Computed values

Task: estimate the r²SCAN result for tetragonal LaYInGa in P4mm.
Answer: electric field gradient (EFG) V$_{zz}$ at lanthanum nuclei -4.10 ×10²¹ V/m², asymmetry parameter of the electric field gradient at La 0.00, magnitude of the La quadrupole coupling constant 20.4 MHz, highest NQR transition frequency for La 4.38 MHz, electric field gradient (EFG) V$_{zz}$ at yttrium nuclei 2.22 ×10²¹ V/m² and asymmetry parameter of the electric field gradient at Y 0.00